First-principles data

According to DFT (PBEsol), Sr2AuP (R-3m) (remark: doubtful) has a reciprocal of the direction-averaged inverse hole effective mass of 0.602 m0.